First-principles data

| crystal | space group | system | method | remark | result |
|---|---|---|---|---|---|
| La at an Ti site in a-TiN | - | mean of the per-site values | DFT (r2SCAN) | not checked against measurements; a learned potential made the glass; some hops differ from the host atom's; sites were chosen for an easy hop of the host's atom | vacancy binding energy, E$_{b}$, with a neighbouring Ti vacancy (positive if attractive) 1.25 eV; activation energy of the vacancy hop relative to that of Ti itself (difference in barriers minus vacancy binding) -1.88 eV |
| the reaction C2H5* → CH3* + CH2* on Al/Cu-terminated η2-CuAl(001) (axes b < c < a) | - | - | RPBE//rev-vdW-DF2 | not checked against measurements | reaction energy with each species adsorbed separately 0.08 eV |
| amorphous In-Ga-Zn-O (In:Ga:Zn = 3:1:2) | - | In atom (bonded to 7 O; to 6 O without the defect; 3.12 Å from the defect) at interstitial H (charge -1; as a hydroxyl; nearest metals Zn at 2.6 Å, In at 2.8 Å, Ga at 2.8 Å, In at 2.8 Å and Zn at 2.9 Å) | DFT (r2SCAN) | not checked against measurements; a learned potential made the glass; it may ionize in a larger cell; metals trap two of the electrons, and in HSE06 such forms are almost never as stable as charge +1; without the cell's charged background, about 0.2 eV higher per unit of positive charge; with the core hole its sign may differ | initial-state ΔBE(In 1s) vs. the In mean in the defect-free film 0.13 eV; ΔE$_{B}$(In 1s, initial state) with respect to the same site in the defect-free cell 0.07 eV |
| a-Ga-Zn-O (cation ratio Ga:Zn = 5:1) | - | 12 Zn atoms, undefected host, quenched structure no. 6 | LAK on r²SCAN geometries | such values missed their lab check; a learned potential made the glass | site-averaged absolute value of C_Q for ⁶⁷Zn (all Zn sites) 20.1 MHz; mean absolute ⁶⁷Zn quadrupolar coupling constant C_Q over the 6 sites coordinated by 4 O atoms 17.5 MHz; mean absolute ⁶⁷Zn quadrupolar coupling constant C_Q over the 4 sites coordinated by 5 O atoms 22.0 MHz |
| MgF$_{2}$(110) slab | - | ligand transfer F* + SiCl4 → Cl* + SiFCl3, which hands Cl to a top Mg atom (originally bonded to 5 F), surface unit cell of 1.58 nm² | HSE06-D3(BJ)//r²SCAN+rVV10 | not checked against measurements | energy of the deepest well located, relative to the separated reactants -1.18 eV |
| quartz (SiO$_{2}$) | P3$_{2}$21 | oxygen vacancy paired with a tin dopant on a silicon site, charge-state-specific ground-state geometry | hybrid DFT (HSE06) | the supercell may bias an open shell's anisotropy; not checked against measurements | biaxial strain coefficient of the formation energy ((001) plane, tensile strain positive) in charge state -1, Fermi energy at the valence-band maximum -39 meV/%; lowest slope of formation energy vs. tensile strain among defect orientations, uniaxial stress along [100], charge -1, Fermi level at the valence band maximum -46 meV/%; formation energy change per unit tensile strain under [100] uniaxial stress, highest value over orientations, q = -1, E$_{F}$ at the valence band maximum -1 meV/% |
| a-In-Ga-O (cation ratio In:Ga = 3:1) | - | O atom (bonded to 3 In; 2.05 Å from the defect) at an O vacancy holding two H (charge +2; as one H on metal and a hydroxyl; the missing O was bonded to 2 In and 2 Ga; nearest metals Ga at 1.8 Å, In at 2.4 Å, Ga at 2.4 Å, In at 2.4 Å and Ga at 3.4 Å) | LAK on r²SCAN geometries | such values missed their lab check; a learned potential made the glass | nuclear quadrupole coupling constant C_Q of ¹⁷O 2.65 MHz |
| NH$_{2}$/NH-terminated β-Si$_{3}$N$_{4}$(10$\bar{1}$0) (4.5 NH$_{2}$/nm², 4.5 NH/nm²) | - | etch step (*N)3Si(OH) + H2O(g) + H2O(g) → (*N)2Si(OH)2 + *NH + H2O(g) (H2O breaking the Si-N back bond, with a second H2O as the proton's relay), 1.32 nm² supercell | transition-state theory on RPBE//r²SCAN+rVV10 | r2SCAN+rVV10 missed its lab check on barriers | log₁₀[k(25 °C)/s⁻¹] for reaction from the adsorbed complex -36.9; log₁₀[k(250 °C)/s⁻¹] for reaction from the adsorbed complex -16.2; log₁₀[k(600 °C)/s⁻¹] for reaction from the adsorbed complex -5.2 |
| GaP | - | iridium dopant on a gallium site, charge-state-specific ground-state geometry | hybrid DFT (HSE06) | the spin is unsure; not checked against measurements | (0/-1) CTL above the VBM 1.12 eV; pressure dependence of the (0/-1) level above E$_{V}$, d(E$_{T}$ − E$_{V}$)/dP 14 meV/GPa; shift per unit pressure of the (0/-1) trap depth measured from the conduction band edge, E$_{C}$ − E$_{T}$ -34 meV/GPa |
| wurtzite-type AlN with iron substituted on 25% of the cation sites | - | fully relaxed Al$_{36}$Fe$_{12}$N$_{48}$ supercell, one special quasi-random structure | r²SCAN+rVV10 | the gap is narrow, which makes responses unsure; an electronic state is unsure | clamped static relative permittivity perpendicular to the c axis 9.32; ε$_{∥}$(0) for E ∥ c at fixed strain 11.13 |
| amorphous In-Ga-Zn-O (In:Ga:Zn = 4:1:1) | - | O atom (bonded to 1 In, 2 Ga and 1 Zn; 3.97 Å from the defect) at interstitial H (charge +1; as a hydroxyl; nearest metals In at 2.5 Å, Zn at 2.5 Å, In at 2.6 Å, In at 2.8 Å and In at 3.0 Å) | HSE06 on r²SCAN geometries | such values missed their lab check; a learned potential made the glass | nuclear quadrupole coupling constant C_Q of ¹⁷O -2.81 MHz |
| bond cleavage in H$_{2}$O* to yield OH* and H* on Rh(211) with an acetylacetonate adlayer of 1.7 ligands nm⁻² | - | 1.78 nm² cell, acac: acetylacetonate | harmonic transition-state theory on RPBE//rev-vdW-DF2 | - | log10 of the forward rate constant in s⁻¹ at 200 °C 3.3; log10 of the forward rate constant in s⁻¹ at 300 °C 5.0; log10 of the forward rate constant in s⁻¹ at 400 °C 6.2; log10 of the reverse rate coefficient in s⁻¹ per surface site at 300 °C, for unit coverages of the reacting species 2.8 |